First-principles data

Q: What does r2SCAN+rVV10 give for trigonal BiScO2 in P-3?
A: The total magnetic moment per atom is 0.00 μB per atom.

Q: What does r2SCAN give for Cr2ReC in R-3m (no spin)?
A: The formation energy is 0.08 eV per atom.

Q: What does r2SCAN+U give for Mn2FeRe2F15 in Cc?
A: The formation energy is -2.57 eV per atom.

When PdSn (B31, Pnma) is measured, the band gap is 0 eV (a metal, no gap).
Q: What does r2SCAN give for cubic PdSn in P213 (treated as non-magnetic)?
A: The calculated E_g is 0.00 eV.

Task: estimate the r2SCAN+U result for monoclinic NiMo2O6 in C2/m.
Answer: total magnetic moment per atom 0.00 μB per atom

Task: estimate the r2SCAN result for L12 Pd3Sn in Pm-3m.
Answer: modulus of elasticity in shear 62 GPa and Young's modulus E 165 GPa

Task: estimate the r2SCAN result for the (110) facet of orthorhombic pentacalcium trialuminate in Cmc21.
Answer: surface formation energy 1.29 J/m2

Q: What does r2SCAN+U give for Ga3VO6 in Pbca?
A: The density is 5.33 g/cm³ and the energy above the convex hull of competing phases is 35 meV/atom.

Q: What does r2SCAN+U give for trigonal Na2Mn3O4 in P-3m1?
A: The density is 3.82 g/cm³ and the energy above the convex hull of competing phases is 105 meV/atom.

Q: What does PBEsol give for orthorhombic Mn9FeZnAl4B10 in Amm2?
A: The volume is 8.9 Å³/atom.

Q: What does r2SCAN give for orthorhombic FePtSi2 in Pmn21?
A: The formation energy is -0.45 eV per atom.

Q: What does r2SCAN+rVV10 give for monoclinic NiScSe in P21/m (remark: the magnetic order is undecided)?
A: The total magnetic moment per atom is 0.11 μB per atom.

Task: estimate the r2SCAN result for monoclinic TiNi5Ge in Cm.
Answer: volume 11.4 Å³/atom

Task: estimate the r2SCAN+rVV10 result for Bi3GaTe6 in P31m.
Answer: volume 34.5 Å³/atom

Task: estimate the r2SCAN+rVV10 result for monoclinic Si2Se3 in C2/m.
Answer: density 3.71 g/cm³, energy above the convex hull of competing phases 9 meV/atom and E_coh 3.99 eV per atom

Task: estimate the r2SCAN result for CuGeC in P3.
Answer: formation energy 0.07 eV per atom

Task: estimate the r2SCAN+U+rVV10 result for orthorhombic MnFeO2(OH) in Pnma.
Answer: formation energy -1.64 eV per atom

Q: What does r2SCAN give for orthorhombic BaZnPtTe3 in Pmn21?
A: The volume is 30.5 Å³/atom.

Q: What does r2SCAN give for tetragonal Fe4Rh3Ir9 in P-42m?
A: The modulus of elasticity in shear is 157 GPa and the Young's modulus E is 401 GPa.

Q: What does r2SCAN give for orthorhombic MgGa2TiO6 in Pna21?
A: The formation energy is -2.66 eV per atom.

Task: estimate the r2SCAN+rVV10 result for tetragonal CrSeI in I41md.
Answer: density 5.52 g/cm³ and E_coh 3.34 eV per atom

Q: What does r2SCAN+rVV10 give for trigonal Mg5Cd2Fe2S10 in P-3m1?
A: The volume is 19.0 Å³/atom.

Task: estimate the r2SCAN result for In2RuVO8 in P2/c.
Answer: modulus of elasticity in shear 67 GPa and Young's modulus E 179 GPa

Q: What does r2SCAN+U give for trigonal MnFeIn2O6 in P31m (remark: the magnetic order is undecided)?
A: The total magnetic moment per atom is 0.03 μB per atom.